DFT results

compound & case & functional & remark & result \\
\hline
otherwise H-covered Si(001)-2×1 with unrebonded SB steps & reaction SiH2(g) → SiH2* (addition to dangling bonds; the Si atom bridges the two sites) at two neighbouring atoms of a step's edge (bare Si and bare Si), 4.73 nm² cell & HSE06-D3(BJ)//r2SCAN+rVV10 & r2SCAN+rVV10 missed its lab check on barriers; a barrierless path may exist; a spin crossing wasn't calculated; its electronic state is in doubt & activation barrier from the adsorbed state 0.07 eV \\
F-covered monoclinic HfO$_{2}$($\bar{1}$11), 18.3 F atoms/nm² & ligand transfer F* + AlCl(CH3)2 → CH3* + AlFCl(CH3), which hands CH3 to a top Hf atom (originally bonded to 5 F and 3 O; already with 2 CH3 in place of as many F), 1.31 nm² cell & HSE06-D3(BJ)//r2SCAN+rVV10 & r2SCAN+rVV10 missed its lab check on barriers; a higher saddle may lie on the way; a surface atom is also pulled from its site; the barrier may be largely the molecule's release from another site; the starting surface has a lower form; the surface is metastable, as it has a lower form & intrinsic activation energy (relative to the adsorbed reactant) 1.35 eV; ΔE$_{TS}$ (relative to the separated reactants) -0.14 eV; reverse activation barrier relative to the adsorbed products 1.15 eV; overall energy barrier, desorption included (largest energy rise from any state to any later state) 2.41 eV \\
Si$_{0.5}$Ge$_{0.5}$(100)-(2×1) slab with every dimer atom bonded to a single F & etch step (*Ge)2(*GeF)SiF + HF(g) → (*Ge)2SiF2 + *GeHF (HF breaking the Si-Ge dimer bond), at a site where one Si atom starts bonded to F at 1.59, Ge at 2.38, Ge at 2.39, Ge at 2.46 Å, 1.22 nm² cell & r2SCAN+rVV10 & this method missed its lab check on barriers; one random arrangement of the alloy & intrinsic activation energy (relative to the adsorbed reactant) 1.33 eV; ΔE$_{TS}$ (relative to the separated reactants) 0.86 eV; barrier height for the reverse reaction 2.60 eV \\
clean InN(0001) with a 2×2 In-adatom reconstruction & reaction SiH4(g) → SiH3* + H* (dissociative adsorption; SiH3 goes to the In adatom and H to the In rest atom) at an adatom and the nearest rest atom (bare In and bare In), 1.30 nm² cell & RPBE//r2SCAN+rVV10 & r2SCAN+rVV10 missed its lab check on barriers; other bonds change too & activation barrier from the adsorbed state 0.30 eV; reverse activation barrier E$_{a}$(rev) 0.48 eV; max(E$_{j}$ − E$_{i}$) over all states i and later states j of the reaction path 0.43 eV \\
α-cristobalite SiO2(101) with 4.9 single silanols per nm² & etch step (*O)2SiF2 + HF(g) + H2O(g) → (*O)SiF3 + *OH + H2O(g) (HF breaking the Si-O back bond, with H2O as the proton's relay; once the site has reacted with 1 HF), 1.63 nm² cell & ωB97M-V//r2SCAN+rVV10 & r2SCAN+rVV10 missed its lab check on barriers; the saddle may be that of another motion & intrinsic activation energy (relative to the adsorbed reactant) 0.74 eV; ΔE$_{TS}$ (relative to the separated reactants) -0.40 eV; reverse activation barrier relative to the adsorbed products 0.53 eV; overall energy barrier, desorption included (largest energy rise from any state to any later state) 0.81 eV \\
amorphous Ta$_{2}$O$_{5}$ with 4.7 OH per 100 Å² of surface & reaction EtOH → OEt* + H* (by O-H scission; EtOH = ethanol), 1.27 nm² cell & rev-vdW-DF2//r2SCAN+rVV10 & r2SCAN+rVV10 missed its lab check on barriers; a lower path may exist; one patch of a glass that a learned potential made; the slab has a lower form & E$_{a}$ from the adsorbed state 0.66 eV; saddle-point energy relative to the isolated reactants -0.39 eV \\
otherwise H-covered 4H-SiC(000-1) with bilayer steps & reaction Si2H6(g) → SiH3* + SiH3* (dissociative adsorption; SiH3 goes to the C atom and SiH3 to the Si atom) at an atom of a step's edge and a top atom bonded to it (bare Si and bare C), 2.62 nm² cell & ωB97M-V//r2SCAN+rVV10 & r2SCAN+rVV10 missed its lab check on barriers & activation barrier from the adsorbed state 0.02 eV; energy of the transition state above the separated reactants -0.63 eV; max(E$_{j}$ − E$_{i}$) over all states i and later states j of the reaction path 0.02 eV \\
NH$_{2}$/NH-terminated β-Si$_{3}$N$_{4}$(0001) (6.0 NH$_{2}$ nm⁻², 6.0 NH nm⁻²) & reaction N-H* + AlEt3 → N-AlEt2* + C2H6 (first ligand exchange), 1.50 nm² cell & rev-vdW-DF2//r2SCAN+rVV10 & r2SCAN+rVV10 missed its lab check on barriers & activation barrier from the adsorbed state 1.10 eV; energy of the transition state above the separated reactants -0.32 eV; E$_{a}$,rev (from adsorbed products) 1.24 eV \\
(110) face of germanium capped with hydrogen atoms & reaction SiCl2(g) + H* → SiHCl2* (insertion in a surface bond) at a surface Ge atom, 1.36 nm² cell & ωB97M-V//r2SCAN+rVV10 & not checked against measurements & activation barrier from the adsorbed state 0.82 eV; energy of the transition state above the separated reactants 0.40 eV; reverse activation barrier E$_{a}$(rev) 2.29 eV \\
Mo(110) surface covered by half a monolayer of oxygen on triply coordinated sites in a (2×1) pattern & reaction aniline → C6H6N* + H* (by C-H scission, with the H going to the surface's O), 1.12 nm² cell & r2SCAN+rVV10 & this method missed its lab check on barriers & E$_{a}$ from the adsorbed state 1.15 eV; saddle-point energy relative to the isolated reactants -0.23 eV \\
GaAs(110), with one OH on each top Ga and one H on each top As & etch step *Ga + *AsH2 + HF(g) → *Ga-F + AsH3(g) (HF turning AsH2 into AsH3; once the site has reacted with 1 HF), 1.35 nm² cell & RPBE//r2SCAN+rVV10 & not checked against measurements; a higher saddle may lie on the way; a lower path may exist; a surface atom is also pulled from its site; the saddle covers only a later part of the step; the surface is metastable, as it has a lower form & intrinsic activation energy (relative to the adsorbed reactant) 1.34 eV; ΔE$_{TS}$ (relative to the separated reactants) 0.79 eV \\
Nb(110) + 4.9 Cl nm⁻² (terrace) & etch step *NbO + *Cl → NbOCl(g) (the Nb is an adatom, and takes Cl from the terrace), 1.23 nm² cell & rev-vdW-DF2//r2SCAN+rVV10 & not checked against measurements; its electronic state is in doubt; the saddle may be that of another motion & activation barrier 0.35 eV; reverse activation barrier relative to the adsorbed products 0.53 eV \\
wurtzite CoO(0001) with 5.7 bridging OH per nm² (a model of native cobalt oxide) & reaction Hf(OiPr)4 → Hf(OiPr)3* + OiPr* (Hf(OiPr)4 = tetraisopropoxohafnium), 1.40 nm² cell & optB88-vdW//r2SCAN+rVV10 & r2SCAN+rVV10 missed its lab check on barriers; includes a rearrangement of the surface; the saddle may be that of another motion; this method nearly closes the oxide's gap & E$_{a}$ from the adsorbed state 0.88 eV \\
bare monoclinic ZrO2(-111) & etch step CF4(g) → CF3 (on 1 O) + F (on 1 Zr) (CF4 breaking its C-F bond), 1.33 nm² cell & rev-vdW-DF2//r2SCAN+rVV10 & not checked against measurements & intrinsic activation energy (relative to the adsorbed reactant) 1.90 eV; ΔE$_{TS}$ (relative to the separated reactants) 1.65 eV; barrier height for the reverse reaction 3.54 eV; largest cumulative energy rise between any state and a later one on the reaction pathway 1.90 eV \\
hydroxylated MgO(111) (bridging OH coverage 13.1 nm⁻²) & reaction O-H* + SiMe3(NMe2) → O-SiMe3* + HNMe2 (first ligand exchange), 0.91 nm² cell & ωB97M-V//r2SCAN+rVV10 & r2SCAN+rVV10 missed its lab check on barriers; a lower path may exist; other bonds change too; the saddle covers only part of the step & activation barrier from the adsorbed state 2.03 eV; energy of the transition state above the separated reactants 1.39 eV; E$_{a}$,rev (from adsorbed products) 2.80 eV; overall activation energy, largest rise from any state to a later one, with desorption included 2.03 eV \\
Cu2O(100) with 5.6 bridging OH per nm² (a model of copper's native oxide), carrying the product of Ru(EtCp)2 → C14H17Ru* + H* (by C-H scission, and then H2O leaves to the gas, taking the surface's OH with it) & reaction Ru(EtCp)(C7H8)* + H2 → RuH(C7H8)* + EtCpH, 1.43 nm² cell & optB88-vdW//r2SCAN+rVV10 & not checked against measurements; the precursor's own reaction is doubtful; the reference surface relaxed to a lower form; the surface rearranged as it relaxed & E$_{a}$ from the adsorbed state 1.83 eV; saddle-point energy relative to the isolated reactants 1.70 eV; ΔE, separated reactants → adsorbed products 1.57 eV; E(separated products) − E(separated reactants) 2.52 eV; gaseous product desorption energy 0.95 eV \\
W (110), bare & reaction Hthd → thd* + H* (by O-H scission; Hthd = 2,2,6,6-tetramethyl-3,5-heptanedione (enol)), 1.48 nm² cell & r2SCAN+rVV10 & this method missed its lab check on barriers & E$_{a}$ from the adsorbed state 0.95 eV; saddle-point energy relative to the isolated reactants -2.19 eV \\
(0001)-oriented LaF$_{3}$ surface & ligand transfer F* + Sn(acac)2 → acac* + SnF(acac), which hands acac to a top La atom (originally bonded to 9 F), 1.33 nm² cell & rev-vdW-DF2//r2SCAN+rVV10 & r2SCAN+rVV10 missed its lab check on barriers; a higher saddle may lie on the way; a lower path may exist; the saddle covers only a later part of the step & intrinsic activation energy (relative to the adsorbed reactant) 0.58 eV; ΔE$_{TS}$ (relative to the separated reactants) -0.63 eV \\
amorphous In$_{2}$O$_{3}$ network & reaction In-O + H2O → In-OH + H-O of one molecule with one In-O bond, at one 2.07 Å bond picked for a low transition state and for a low product, with the attacked In bonded to 5 O, and the leaving O to 3 In at angles of 90° and 143° to the bond & r2SCAN+rVV10 & barely checked against measurements; a learned potential made the glass; other bonds change too; probably about 0.2 eV too low, to judge by coupled cluster on molecules; the search is unsure in glasses with a metal; includes the molecule's move from another atom, where it may react more easily; the attacked bond doesn't fully break; a higher saddle may lie on the way & activation energy E$_{a}$ from the lowest-energy pre-reaction state at the bond 0.11 eV \\
clean TiN(100) surface & reaction [C2H3O2]* + Ru(EtCp)(dmpd) → dmpd* + [C2H3O2]Ru(EtCp)* (Ru(EtCp)(dmpd) = (2,4-dimethylpentadienyl)(ethylcyclopentadienyl)ruthenium) at a full inhibitor layer of acetic acid (bound by AcOH → C2H3O2* + ½ H2; 5.6 per nm²), 1.78 nm² cell & r2SCAN+rVV10 & not checked against measurements; from a constrained structure, not a true saddle; its electronic state is in doubt & E$_{a}$ from the adsorbed state 5.66 eV \\
amorphous AlN network & reaction Al-N + NH3 → Al-NH2 + H-N of one molecule with one Al-N bond, at one 1.84 Å bond picked as typical, with the attacked Al bonded to 4 N, and the leaving N to 4 Al at angles of 85°, 126° and 129° to the bond & r2SCAN on r2SCAN+rVV10 geometries & barely checked against measurements; a learned potential made the glass; other bonds change too; probably about 0.2 eV too low, to judge by coupled cluster on molecules; the search is unsure in glasses with a metal; the attacked bond doesn't fully break & activation energy E$_{a}$ from the lowest-energy pre-reaction state at the bond 0.75 eV \\
amorphous Al2O3 with 7.2 OH per nm², carrying the product of MoCl5 → MoCl4* + Cl* (with one of the surface's O pulled off it and onto the Mo in the product's settled form, so that the unit has no bond to the surface) & reaction MoOCl4* + H2 → MoHOCl3* + HCl, 1.11 nm² cell & rev-vdW-DF2//r2SCAN+rVV10 & not checked against measurements; one patch of a glass that a learned potential made; the precursor's own reaction is doubtful; the slab has a lower form & E$_{a}$ from the adsorbed state 0.99 eV; saddle-point energy relative to the isolated reactants 0.93 eV; ΔE, separated reactants → adsorbed products 0.81 eV; E(separated products) − E(separated reactants) 1.31 eV; gaseous product desorption energy 0.50 eV \\
bare m-WO$_{3}$(001) surface & ligand transfer O* + SOCl2 → O-SOCl* + Cl*, which hands Cl to a top W atom (originally bonded to 5 O), 1.08 nm² cell & ωB97M-V//r2SCAN+rVV10 & not checked against measurements & intrinsic activation energy (relative to the adsorbed reactant) 1.05 eV; ΔE$_{TS}$ (relative to the separated reactants) 0.07 eV; largest cumulative energy rise between any state and a later one on the reaction pathway 1.05 eV \\